Task: estimate the r2SCAN+rVV10 result for the band of the O-H stretch of hydrogen-bonded OH bonded to Si (one mode per cell) at the reacting site after the step O-HfCl3* + tBuOH → O-HfCl2(OtBu)* + HCl (earlier: HfCl4 binds at O-H and loses Cl as HCl) on α-cristobalite SiO2(101) with 4.9 single silanols per nm² (1.6 nm² cell) (remark: such values missed their lab check in r2SCAN+rVV10; the product may have lower forms; rough for a hydrogen-bonded group).
Answer: 0→1 transition wavenumber (Morse oscillator estimate) 3048 cm^-1